Calculated properties

PdCa<sub>2</sub>Ge (P2<sub>1</sub>/m, #11) by DFT-r2SCAN → volume-normalised absorption cross-section of a small spherical particle in water over 400–700 nm 23 μm²/μm³, volume-normalised absorption cross-section of a small spherical particle in water over 700–1350 nm 4.1 μm²/μm³
Sr3Ag4Ga2 (C2/m) by DFT-r2SCAN → volume-normalised absorption cross-section of a small spherical particle in water over 400–700 nm 32 μm²/μm³, volume-normalised absorption cross-section of a small spherical particle in water over 700–1350 nm 5.3 μm²/μm³
Al<sub>12</sub>GaZn<sub>6</sub> (R-3, #148) by DFT-r2SCAN → volume-normalised absorption cross-section of a small spherical particle in water over 400–700 nm 3.5 μm²/μm³, volume-normalised absorption cross-section of a small spherical particle in water over 700–1350 nm 1.2 μm²/μm³
Cs2PdAt6 (Fm-3m) by r2SCAN+rVV10 → volume-normalised absorption cross-section of a small spherical particle in water over 400–700 nm 17 μm²/μm³, volume-normalised absorption cross-section of a small spherical particle in water over 700–1350 nm 15 μm²/μm³
Sc<sub>6</sub>P<sub>2</sub>O (P2<sub>1</sub>/c, #14) by DFT-r2SCAN → volume-normalised absorption cross-section of a small spherical particle in water over 400–700 nm 22 μm²/μm³, volume-normalised absorption cross-section of a small spherical particle in water over 700–1350 nm 7.3 μm²/μm³
InCuCa<sub>4</sub> (C2/c, #15) by DFT-r2SCAN → volume-normalised absorption cross-section of a small spherical particle in water over 400–700 nm 44 μm²/μm³, volume-normalised absorption cross-section of a small spherical particle in water over 700–1350 nm 5.8 μm²/μm³
Sn<sub>4</sub>CuNi<sub>3</sub>Sr<sub>2</sub> (P-4m2, #115) by DFT-r2SCAN → volume-normalised absorption cross-section of a small spherical particle in water over 400–700 nm 27 μm²/μm³, volume-normalised absorption cross-section of a small spherical particle in water over 700–1350 nm 6.4 μm²/μm³
Zn<sub>9</sub>Ir<sub>2</sub>La<sub>3</sub> (Immm, #71) by DFT-r2SCAN → volume-normalised absorption cross-section of a small spherical particle in water over 400–700 nm 18 μm²/μm³, volume-normalised absorption cross-section of a small spherical particle in water over 700–1350 nm 4.9 μm²/μm³
AlAu<sub>2</sub>La<sub>8</sub> (Imm2, #44) by DFT-r2SCAN → volume-normalised absorption cross-section of a small spherical particle in water over 400–700 nm 18 μm²/μm³, volume-normalised absorption cross-section of a small spherical particle in water over 700–1350 nm 3.9 μm²/μm³
ZnCo<sub>3</sub>Ti<sub>4</sub> (Pmmm, #47) by DFT-r2SCAN → volume-normalised absorption cross-section of a small spherical particle in water over 400–700 nm 9.4 μm²/μm³, volume-normalised absorption cross-section of a small spherical particle in water over 700–1350 nm 5.7 μm²/μm³
Bi<sub>3</sub>AgPd<sub>4</sub>Sr<sub>2</sub> (P-4m2, #115) by r2SCAN+rVV10 → volume-normalised absorption cross-section of a small spherical particle in water over 400–700 nm 25 μm²/μm³, volume-normalised absorption cross-section of a small spherical particle in water over 700–1350 nm 8.8 μm²/μm³
Zn<sub>3</sub>Hf<sub>2</sub>Sc (P4/mmm, #123) by DFT-r2SCAN → volume-normalised absorption cross-section of a small spherical particle in water over 400–700 nm 14 μm²/μm³, volume-normalised absorption cross-section of a small spherical particle in water over 700–1350 nm 4.0 μm²/μm³
Cu<sub>9</sub>PdNi<sub>2</sub> (P4/mmm, #123) by DFT-r2SCAN → volume-normalised absorption cross-section of a small spherical particle in water over 400–700 nm 19 μm²/μm³, volume-normalised absorption cross-section of a small spherical particle in water over 700–1350 nm 4.4 μm²/μm³
HfMoGa2 (Pnma) by DFT-r2SCAN → volume-normalised absorption cross-section of a small spherical particle in water over 400–700 nm 10 μm²/μm³, volume-normalised absorption cross-section of a small spherical particle in water over 700–1350 nm 4.7 μm²/μm³
AgCaSi (P-6m2, #187) by DFT-r2SCAN → volume-normalised absorption cross-section of a small spherical particle in water over 400–700 nm 15 μm²/μm³, volume-normalised absorption cross-section of a small spherical particle in water over 700–1350 nm 7.4 μm²/μm³
BiPd<sub>8</sub>Ba<sub>3</sub> (R3m, #160) by DFT-r2SCAN → volume-normalised absorption cross-section of a small spherical particle in water over 400–700 nm 14 μm²/μm³, volume-normalised absorption cross-section of a small spherical particle in water over 700–1350 nm 5.5 μm²/μm³
Ag<sub>8</sub>Pd<sub>4</sub>Ca (I4/mmm, #139) by DFT-r2SCAN → volume-normalised absorption cross-section of a small spherical particle in water over 400–700 nm 26 μm²/μm³, volume-normalised absorption cross-section of a small spherical particle in water over 700–1350 nm 5.6 μm²/μm³
Mo<sub>6</sub>YbS<sub>8</sub> (R-3, #148) by DFT-r2SCAN → volume-normalised absorption cross-section of a small spherical particle in water over 400–700 nm 8.0 μm²/μm³, volume-normalised absorption cross-section of a small spherical particle in water over 700–1350 nm 1.5 μm²/μm³
In<sub>2</sub>AuBa (Cmcm, #63) by DFT-r2SCAN → volume-normalised absorption cross-section of a small spherical particle in water over 400–700 nm 17 μm²/μm³, volume-normalised absorption cross-section of a small spherical particle in water over 700–1350 nm 6.2 μm²/μm³
Ag<sub>3</sub>Cu<sub>2</sub>Sc<sub>3</sub> (P-62m, #189) by DFT-r2SCAN → volume-normalised absorption cross-section of a small spherical particle in water over 400–700 nm 26 μm²/μm³, volume-normalised absorption cross-section of a small spherical particle in water over 700–1350 nm 6.5 μm²/μm³
Sn<sub>2</sub>Ni<sub>4</sub>Ca (I4/mcm, #140) by DFT-r2SCAN → volume-normalised absorption cross-section of a small spherical particle in water over 400–700 nm 21 μm²/μm³, volume-normalised absorption cross-section of a small spherical particle in water over 700–1350 nm 7.6 μm²/μm³
Sc6MgRh5 (Immm) by DFT-r2SCAN → volume-normalised absorption cross-section of a small spherical particle in water over 400–700 nm 21 μm²/μm³, volume-normalised absorption cross-section of a small spherical particle in water over 700–1350 nm 6.2 μm²/μm³
Rh<sub>5</sub>NbSc<sub>2</sub> (Pbam, #55) by DFT-r2SCAN → volume-normalised absorption cross-section of a small spherical particle in water over 400–700 nm 12 μm²/μm³, volume-normalised absorption cross-section of a small spherical particle in water over 700–1350 nm 4.2 μm²/μm³
Y<sub>4</sub>Ge<sub>2</sub>C (Cmce, #64) by DFT-r2SCAN → volume-normalised absorption cross-section of a small spherical particle in water over 400–700 nm 15 μm²/μm³, volume-normalised absorption cross-section of a small spherical particle in water over 700–1350 nm 4.9 μm²/μm³